First-principles data

Q: What does r2SCAN+rVV10 give for Fe on W's site beside an adatom of H in free-standing monolayer 2H-WS2 (remark: not checked against measurements)?
A: The binding energy for neutral defects (positive = bound) is 1.78 eV.